## BaPbF4 [R-3m]
HSE06 hybrid DFT results
optical permittivity ε_opt: 2.58
wavenumber of the softest optical phonon: 17 1/cm
phonon ω_max: 334 1/cm

## Na2ZrBr6 [P-31m]
r2SCAN meta-GGA results
optical permittivity ε_opt: 3.30